DFT results

At the transition-state theory on rev-vdW-DF2//r2SCAN+rVV10 level, the reaction RuCp2 → C10H9Ru* + H* (by C-H scission; RuCp2 = bis(cyclopentadienyl)ruthenium) at a full inhibitor layer of (dimethylamino)trimethylsilane (bound by SiMe3(NMe2) → SiC5H14N* + ½ H2; 1.9 per nm²), less one molecule per cell, on bare Ru(0001) (1.57 nm² cell, gas at 10 Pa) (remark: not checked against measurements; other bonds change too; the inhibitors move aside, over an unknown barrier; with estimated vibrations) shows a common logarithm of the net per-site reaction rate in s⁻¹ at 150 °C, competition from other reactions ignored of 4.2, a common logarithm of the net per-site reaction rate in s⁻¹ at 250 °C, competition from other reactions ignored of 4.2 and a common logarithm of the net per-site reaction rate in s⁻¹ at 350 °C, competition from other reactions ignored of 4.1.